{"compound": "Si(100)-(2×1), with one OH and one H on each dimer, and every OH on the same side of the row", "system": "N atom (in a molecule with no bond to the surface; bonded to 3 C; one of 2 alike) of intact adsorbed 1,3-dimethylimidazol-2-ylidene, coverage 0.85 per nm²", "method": "r²SCAN ΔSCF on r²SCAN+rVV10 geometries", "remark": "not checked against measurements; the surface is metastable, as it has a lower form; at best metastable, as a reacted form is lower", "initial-state part of the N 1s shift (relative to N bonded to 3 C in gaseous IMe) [eV]": 1.51}
{"compound": "m-HfO2", "system": "nearest-neighbor F_O–Ba_Hf pair, O site surrounded by 3 Hf atoms averaging 2.08 Å away, m_tot(q = 0) = 1 μB, m_tot(q = -1) = 0 μB", "method": "DD-r²SCAN", "remark": "one charge is never the lowest (negative U); the host also self-traps holes; from an extrapolated curve; such barriers missed their lab check, and real ones can be far lower", "classical barrier for hole capture at charge state -1 (configuration-coordinate diagram) [eV]": 0.09}
{"compound": "the reaction Rh(PF3)* → Rh* + PF3* on Rh(111) precovered with 6.0 P per nm²", "system": "1.01 nm² cell", "method": "RPBE//rev-vdW-DF2", "remark": "the barrier may be too high, as the path starts above the reactants' lowest state; the clean surface's value is doubtful", "change in apparent activation energy relative to the clean surface, both measured from the gas phase [eV]": -0.22}
{"compound": "Na/In co-doped zinc-blende ZnO (16.7% Na and 16.7% In, as fractions of cation sites)", "system": "stress-free, Zn32Na8In8O48 SQS supercell, one configuration", "method": "r²SCAN+rVV10", "V/N_cation [Å3]": 25.58}
{"compound": "zinc-blende GaAs", "space_group": "F-43m", "system": "As on Ga's site next to a vacancy of Ga, charge 0, spin 1/2, about C1 symmetry, nucleus: As with 4 As at 2.48 Å, part of the defect, 4.67 Å from the atom with the most spin", "method": "r²SCAN on HSE06 geometries", "remark": "probably depends on the cell's size; rough, as it's sensitive to the k-mesh; the isotropic part lacks core polarization; in a test radical the isotropic part was over 25% off the all-electron value", "A_iso(⁷⁵As) [MHz]": -5.36, "axial component T of the As-75 hyperfine tensor (A∥ = a_iso + 2T) [MHz]": 0.21}
{"compound": "bare θ-TaN(0001), ending in Ta", "system": "Mo atom (in C6MoO6; bonded to 6 C, and to 2 Ta of the surface) of reacted Mo(CO)6 (split into C5MoO5 (on Ta) and CO (on Ta)), θ = 1.12 nm⁻²", "method": "r²SCAN+rVV10", "remark": "the surface is metastable, as it has a lower form; other products may be lower", "distance from Mo to its nearest bonded C neighbour [Å]": 2.00, "longest Mo-C bond distance [Å]": 2.64, "shortest Mo–Ta bond length to the surface [Å]": 2.77, "distance from Mo to the farthest surface Ta atom bonded to it [Å]": 2.86, "height above the topmost non-hydrogen atom of the adsorbate-free surface [Å]": 2.3}
{"compound": "adsorbed C2H4 → adsorbed CH2CH + adsorbed H on θ-CuAl2(101) with Al/Cu termination", "method": "rev-vdW-DF2", "remark": "this method missed its lab check", "energy barrier for the surface reaction from the adsorbed initial state [eV]": 1.19, "transition-state energy referenced to the vapour-phase reactant [eV]": 0.68}
{"compound": "amorphous Ga-Zn-O with Ga:Zn = 1:1", "system": "O atom (bonded to 1 Ga and 3 Zn; 2.96 Å from the defect) at an O vacancy with one H 4.0 Å away (charge -1; as H on metal; the missing O was bonded to 2 Ga and 2 Zn; the metals nearest to the vacant site are Ga at 1.3 Å, Zn at 1.8 Å, Zn at 2.1 Å, Zn at 3.2 Å and Zn at 3.4 Å)", "method": "r2SCAN", "remark": "such values missed their lab check; a learned potential made the glass; metals trap two of the electrons", "¹⁷O NMR quadrupolar coupling parameter C_Q [MHz]": 2.73, "asymmetry ηQ of the quadrupole coupling tensor": 0.41}
{"compound": "SiC", "space_group": "P6_3mc, no. 186", "system": "As on the Si sublattice at the C-terminated core of the Frank partial dislocation of vacancy character, polytype 4H, Burgers vector b = 1/4[0001], line sense ⟨11-20⟩, fault lying in (0001), best core structure located, defects 12.3 Å apart along the core", "method": "r2SCAN", "d_min(As–X) in bulk, X = any neighboring atom, charge state +1 [Å]": 1.92, "Lowdin charge of As, bulk defect in charge state +1 [e]": 1.20}
{"compound": "V_O near the a-ZrO2/a-Al2O3 interface", "system": "layer: amorphous Al2O3, distance from interface 1: 0.1 Å, bonded atoms: 2 Al + 1 Zr", "method": "HSE06", "remark": "one site in one model; a metastable level; the glass itself may hold the carrier; includes a wider rearrangement of the stack; not converged with the cell's size; a lower structure may be missing; this method missed its lab check", "thermodynamic transition level ε(+2/+1) relative to the valence band maximum of amorphous ZrO2 [eV]": 4.72, "CTL (+2/+1) depth below the a-ZrO2 CBM [eV]": 0.34, "thermodynamic transition level ε(+2/+1) relative to the valence band maximum of amorphous Al2O3 [eV]": 4.77, "CTL (+2/+1) depth below the a-Al2O3 CBM [eV]": 0.67}
{"compound": "diffusion of the pair of substitutional Ti and a vacancy on Al sites along the Σ3 (112)[1-10] symmetric tilt grain boundary in L12 Al3Sc", "method": "RPBE", "remark": "not checked against measurements", "migration energy barrier in the [1-10] direction [eV]": 2.14, "migration energy barrier in the [11-1] direction [eV]": 2.03}
{"compound": "stibnite Sb2S3", "system": "Si_Sb defect, 4c site, 5 sulfur neighbours, average distance 2.70 Å, chemical potentials fixed at the pure-element values", "method": "r²SCAN+rVV10 with HSE06 band edges", "remark": "not checked against measurements", "formation energy (EF = Eg/2) [eV]": -0.20, "thermodynamically stable charge state at EF = E_VBM + Eg/2 [e]": 1}
{"compound": "monoclinic ZrO2", "space_group": "P2_1/c, no. 14", "system": "nearest-neighbor O_i–Ti_Zr pair, charge state +2", "method": "r2SCAN", "remark": "such values missed their lab check, which had only other elements", "initial-state Zr 3d core-level binding energy shift relative to the pristine crystal for an atom 3.2 Å from the defect center [eV]": 0.50, "initial-state Zr 3d core-level binding energy shift relative to the pristine crystal for an atom 3.3 Å from the defect center [eV]": 0.53, "initial-state Zr 3d core-level binding energy shift relative to the pristine crystal for an atom 3.6 Å from the defect center [eV]": 0.54, "initial-state Zr 3d core-level binding energy shift relative to the pristine crystal for an atom 3.8 Å from the defect center [eV]": 0.38}
{"compound": "Pca2_1 HfO2:(La,Y) with 3.12% La and 3.12% Y on the cation sublattice and 1.56% charge-compensating V_O on the O sublattice", "system": "σ = 0, Hf30LaYO63 SQS (one configuration), homogeneous P reversal through P4_2/nmc", "method": "r²SCAN+rVV10", "remark": "not checked against measurements; the tetragonal structure is distorted", "ΔEsw (switching barrier) [meV per formula unit]": 69.5, "energy difference between the reversed and initial states at fixed dopant positions [meV per formula unit]": 32.8, "spontaneous polarization Ps (half the switched charge along c) [μC/cm2]": 48.7}
{"compound": "amorphous Ga-Zn oxide (Ga:Zn = 2:1)", "system": "O atom (bonded to 2 Ga and 2 Zn; 2.74 Å from the defect) at an O vacancy holding one H (charge -1; as H on metal; the missing O was bonded to 3 Ga; nearest metals Ga at 1.7 Å, Ga at 1.8 Å, Ga at 2.2 Å, Zn at 2.9 Å and Ga at 3.1 Å)", "method": "r2SCAN", "remark": "not checked against measurements; a learned potential made the glass; metals trap two of the electrons; without the cell's charged background, about 0.2 eV higher per unit of positive charge; with the core hole its sign may differ", "O 1s BE shift (initial state only) vs. mean O BE of the defect-free film [eV]": 0.71, "initial-state O 1s core-level binding energy shift relative to the same atom in the defect-free structure [eV]": -0.26}
{"compound": "aqueous cleavage of the Si-Si bond of Si(OH)-Si at a corner of a ten-atom cage cut from silicon and capped with H, as on a (111) face (a cluster model of silicon) by acid hydrolysis with H3O⁺", "system": "3 additional explicit water molecules, 1 M etchant, direct pathway without adduct formation", "method": "r²SCAN-D4/SMD//B3LYP-D4", "remark": "this method missed its lab check; probably too high, as the hydronium must stay beside the bond", "free energy of the pre-reaction complex with respect to the isolated reactants at 25 °C [kJ mol⁻¹]": 25.8, "Gibbs energy of activation Δ‡G at 25 °C referenced to the separated reactants (Si–O bond making, Si–Si bond breaking, 3 hydrogen transfers) [kJ mol⁻¹]": 152.0, "relative Gibbs energy of the post-reaction complex (25 °C, separated reactants as zero) [kJ mol⁻¹]": -23.8}